Calculated properties

When half-Heusler TaFeSb in F-43m is calculated with r²SCAN, the phonon cut-off frequency ν_max is 360 1/cm, the zone-center wavenumber νLO of the highest longitudinal mode is 360 1/cm, the first moment of the normalized phonon density of states is 195 1/cm, the Debye temperature from the mean lattice vibrational frequency is 375 K, the max. phononic bandgap width is 32 1/cm and the ZPVE is 36.3 meV atom⁻¹. We ran r²SCAN on orthorhombic BiGaO3 in Pmc21 and found that its phonon cut-off frequency ν_max is 727 1/cm, its zone-center wavenumber νLO of the highest longitudinal mode is 718 1/cm, its first moment of the normalized phonon density of states is 318 1/cm, its Debye temperature from the mean lattice vibrational frequency is 610 K, its max. phononic bandgap width is 0 1/cm and its ZPVE is 59.1 meV atom⁻¹.